DFT results

When gaseous Co(NH2)(cod)⁺ (quartet, cation of: amido(1,5-cyclooctadiene)cobalt) is calculated with ωB97X-D3(BJ), the Co–N distance is 1.788 angstrom, the min. Co-C distance (centre to ligand) is 2.290 angstrom, the longest centre–ligand distance r_max(Co–C) is 2.374 angstrom and the N-Co-cod angle is 178 degrees.